Computed values

According to ωB97X-D3(BJ), an intermediate of the gas-phase ligand exchange Ta(N(CH3)2)5 + AlH(CH3)2 → TaH(N(CH3)2)4 + Al(N(CH3)2)(CH3)2 (singlet state, after bond formation but before bond cleavage) has an aluminum–nitrogen distance for the bond that the reaction forms of 1.95 Å and a Mayer bond order for the aluminum–nitrogen bond established in the course of the reaction of 0.64.